Computed values

compound	system	theory	length of the bond between Hf and the carboxyl O of the ligand [Å]	minimum Hf–N(amine) bond distance [Å]	longest Hf–N(amine) bond length [Å]	d_min(Hf–OH) [Å]	greatest hafnium–oxygen distance to coordinated OH⁻ [Å]
aqueous [Hf(C2H4NO2)2(OH)4]²⁻	pentagonal bipyramidal, singlet, ligand bound by 2 amine N and 1 carboxyl O; ligand, in any protonation state: glycinate	B3LYP-D4/C-PCM with no outer waters	2.317	2.438	2.452	2.076	2.102